1. Si(111):H (1 H per top Si) after H → Cl exchange at 0.9 sites/nm², recoil ejection of SiCl from the surface, surface-normal impulse toward the vacuum on all of SiCl, linked to the slab by 3 Si–Si bonds, its Si located 2.09 Å below the uppermost atom, 1.15 nm² cell at 0 K: HSE06 on r2SCAN geometries (remark: the same calculation in r2SCAN missed its lab check on differences between elements' cohesive energies) single-point removal energy of neutral SiCl with no geometry optimization 6.43 eV